DFT results

## NbMo₆ intermetallic in R3̄
DFT (PBEsol) results
softest optical mode frequency at q = 0 (negative if unstable): 168.3 cm-1